Simulation summary

Compound; Symmetry; Method; Remark; Result
LiRuPb2O6; #146; MACE-MPA-0 (machine-learned potential); doubtful: it relaxed to a cell whose proportions differ from the given one's by over 8%; atomic volume 14.1 Å3/atom
FeS; P63/mmc; vdW-DF2; doubtful; mean Fermi velocity ⟨v_F⟩ 2.091 10⁵ m/s